Calculations on Pb incorporated on the In sublattice (next to 6 Cu and 6 In) in InCu (space group C2/m) (sublattice concentration 1/15) with HSE06 yield a density of states within about 0.4 eV of the Fermi energy of 0.225 states/eV per atom.

With WC, we obtain for PdGe3P2 (space group P1) a density of states within about 0.4 eV of the Fermi energy of 0.176 states/eV per atom.

Calculations on a neutral Te-on-P antisite in La6GeP2Te3 (space group P-1) (36-atom supercell) with r²SCAN+SOC (remark: doubtful: the average over energy may be far from the value at the Fermi level itself, and can even change the other way) yield a density of states within about 0.4 eV of the Fermi energy of 0.383 states/eV per atom.

Calculations on a neutral Ca monovacancy (site 2 of 2) in IrLaCa2Sr (space group P4/mmm) (30-atom supercell) with vdW-DF yield a density of states within about 0.4 eV of the Fermi energy of 0.758 states/eV per atom.

With r2SCAN, we obtain for MoRu3Ge4 (space group R3) a density of states within about 0.4 eV of the Fermi energy of 0.602 states/eV per atom and a ΔE_mix vs. P213 RuGe and P213 MoGe of 29.00 meV per atom.

With HSE06, we obtain for Au substituting for Co (site 1 of 4) in Co4Si5 (space group P21/m) (1 in 16) a density of states within about 0.4 eV of the Fermi energy of 0.106 states/eV per atom.

Calculations on a neutral Ru-on-Pt antisite in Al4PtCoRu2 (space group Cmmm) (32-atom supercell) with BEEF-vdW yield a density of states within about 0.4 eV of the Fermi energy of 0.514 states/eV per atom, a total spin magnetic moment of the cell of 0.004 μ_B and a max. atomic spin moment ms of 0.002 μ_B.

With HSE06, we obtain for BiSn5In2Ni4 (space group P-42m) a density of states within about 0.4 eV of the Fermi energy of 0.338 states/eV per atom and a ΔE_mix vs. P42/mcm Ni2InSn3 and P42/mcm Ni2InBi3 of 23.38 meV per atom.

With r²SCAN+D3(BJ)-ATM, we obtain for SrRh2B2 (space group Fddd) a density of states within about 0.4 eV of the Fermi energy of 0.219 states/eV per atom.

Calculations on a neutral Zr vacancy (site 3 of 3) in HfZr3P4 (space group P3m1) (32-atom cell) with r2SCAN yield a density of states within about 0.4 eV of the Fermi energy of 0.342 states/eV per atom.

Calculations on Pb incorporated on the Nb sublattice (site 2 of 2) in VNb3Ta2N6 (space group P-6m2) (sublattice concentration 1/12) with r2SCAN yield a density of states within about 0.4 eV of the Fermi energy of 0.281 states/eV per atom.

With AM05, we obtain for a neutral Ti monovacancy in Ti2La5O12 (space group C2/m) (38-atom supercell) a density of states within about 0.4 eV of the Fermi energy of 1.032 states/eV per atom.

With LDA, we obtain for SnCu2Au (space group Amm2) a density of states within about 0.4 eV of the Fermi energy of 0.285 states/eV per atom.

With BLYP, we obtain for Pt3Au2 (space group P-3m1) a density of states within about 0.4 eV of the Fermi energy of 0.946 states/eV per atom.

With BEEF-vdW, we obtain for Sb incorporated on the Sn sublattice (next to 4 Ge) in Sn2Si4CGe5 (space group R3) (25% Sb doping) a density of states within about 0.4 eV of the Fermi energy of 0.253 states/eV per atom.

With LDA, we obtain for a neutral Pd monovacancy (next to 4 La and 8 Pd) in Pd6ZrLa (space group P4/mmm) (32-atom supercell) a density of states within about 0.4 eV of the Fermi energy of 0.210 states/eV per atom.

With PBEsol, we obtain for Fe incorporated on the Co sublattice in CoSr2O2Cl2 (space group I4/mmm) (sublattice concentration 1/5) a density of states within about 0.4 eV of the Fermi energy of 0.417 states/eV per atom, a DOS spin polarization near EF of -80.51 %, a total spin magnetic moment of the cell of 13.16 μ_B and a max. atomic spin moment ms of 3.124 μ_B.

With r²SCAN+SOC, we obtain for a neutral Pd-on-Mg antisite in MgZrPd (space group P31m) (27-atom cell) a density of states within about 0.4 eV of the Fermi energy of 0.773 states/eV per atom.

Calculations on Zn incorporated on the Al sublattice (site 1 of 4) in Al4Ga4N7As (space group Cm) (sublattice concentration 1/8) with r2SCAN yield a density of states within about 0.4 eV of the Fermi energy of 0.017 states/eV per atom.

Calculations on Co2PtNiAl4 (space group R-3m) with HSE06 yield a density of states within about 0.4 eV of the Fermi energy of 0.190 states/eV per atom, a DOS spin polarization near EF of 25.35 % and a max. atomic spin moment ms of 1.527 μ_B.

With LDA, we obtain for Zn substituting for Ir in Y3Ir2AgIn3 (space group P31m) (1 in 6) a density of states within about 0.4 eV of the Fermi energy of 0.579 states/eV per atom.

With r²SCAN+rVV10, we obtain for In incorporated on the Sn sublattice (site 1 of 2) in Sn3Ta2Se10 (space group P-1) (sublattice concentration 1/6) a density of states within about 0.4 eV of the Fermi energy of 0.257 states/eV per atom.

Calculations on a neutral Co-on-Fe antisite (14-fold site) in Fe3Co4Pt (space group I4/mmm) (32-atom cell) with r2SCAN yield a density of states within about 0.4 eV of the Fermi energy of 0.589 states/eV per atom, a DOS spin polarization near EF of -58.76 %, a total spin magnetic moment of the cell of 64.55 μ_B and a max. atomic spin moment ms of 3.175 μ_B.

Calculations on InAgAuY (space group Imm2) with HSE06 yield a density of states within about 0.4 eV of the Fermi energy of 0.303 states/eV per atom.

Calculations on Y4BSeS2 (space group Cmmm) with r²SCAN+SOC yield a density of states within about 0.4 eV of the Fermi energy of 0.262 states/eV per atom and a ΔE_mix vs. Cmmm Y4BSe3 and Cmmm Y4BS3 of -21.31 meV per atom.

Calculations on Ga incorporated on the Zn sublattice (site 1 of 3) in Zn4PdBa2Ge3 (space group C222) (sublattice concentration 1/12) with TM yield a density of states within about 0.4 eV of the Fermi energy of 0.280 states/eV per atom.

Calculations on ZnCo2Zr2 (space group C2/m) with r²SCAN-L yield a density of states within about 0.4 eV of the Fermi energy of 0.902 states/eV per atom.

Calculations on Fe substituting for Co (site 6 of 6) in Co3Pd2 (space group P3m1) (16.7% Fe) with HISS yield a density of states within about 0.4 eV of the Fermi energy of 0.319 states/eV per atom, a DOS spin polarization near EF of -30.16 %, a total spin magnetic moment of the cell of 14.59 μ_B and a max. atomic spin moment ms of 3.471 μ_B.

With HSE06, we obtain for TaMo2TiSe8 (space group Pmm2) a density of states within about 0.4 eV of the Fermi energy of 0.375 states/eV per atom.

Calculations on Fe5Si2Ge (space group I4/mmm) with LDA yield a density of states within about 0.4 eV of the Fermi energy of 0.704 states/eV per atom, a DOS spin polarization near EF of 12.99 % and a max. atomic spin moment ms of 2.280 μ_B.

Calculations on Re substituting for Sn in Au5Sn (space group R32) (1 in 4) with HSE06 yield a density of states within about 0.4 eV of the Fermi energy of 0.335 states/eV per atom.

Calculations on a neutral C-on-N antisite (site 3 of 3) in VZr4C2N3 (space group Imm2) (30-atom supercell) with r2SCAN yield a density of states within about 0.4 eV of the Fermi energy of 0.379 states/eV per atom.